DFT results

At the DFT (PBE) level, As7Co9Ni3V2 in P-6, hexagonal shows an average volume per atom of 12.7 Å^3/atom.
According to DFT (PBE), MoSeTe in P-6m2, hexagonal (remark: doubtful) has an electron effective mass m* of 0.73 m0.
At the DFT (PBE) level, FeIn4La in Pmma, orthorhombic shows an a-axis lattice constant of 8.492 Å, a b lattice parameter of 4.401 Å and a c-axis length of 7.553 Å.
According to SCAN, Al2Sc in Fd-3m, cubic (in the YAl2 lattice) has a density of states within about 0.2 eV of the Fermi energy of 0.588 states/eV per atom.
According to PET-OMat-S (machine-learned potential), FeGa4La2Ni in Amm2, orthorhombic (+3.6% biaxial strain in (001), no Poisson relaxation) has a strain energy of 24.59 meV atom⁻¹ and a ⟨σ_∥⟩ (tension positive) of 5.069 GPa.
At the revPBE+D3(BJ) level, MgO2Zn in P4/mmm, tetragonal (ε_biax = -0.75% in the (100) plane) shows a strain energy of 1.209 meV atom⁻¹ and a ⟨σ_∥⟩ (tension positive) of -2.676 GPa.
According to r2SCAN meta-GGA, AsGaIn3N3 in P3m1, trigonal has an average volume per atom of 17.1 Å^3/atom.
According to DFT (PBE), Y2C2N4O in C2/c has a calculated band gap of 3.47 eV.
At the PET-OMAD-S (machine-learned potential) level, Ru3WO8 in R-3 (+2.4% biaxial strain in the (0001) plane, other dimensions held) shows a strain energy of 22.21 meV atom⁻¹ and a ⟨σ_∥⟩ (tension positive) of 14.60 GPa.
According to DFT (PBE), GeSi2 in P3m1, trigonal has a calculated minimum direct band gap of 1.119 eV.
According to DFT (PBEsol), IrO6W in P4/mmm, tetragonal has a calculated band gap of 0.00 eV.
At the EAM (force field) level, PdPt3 in Pm-3m shows an average volume per atom of 14.9 Å^3/atom.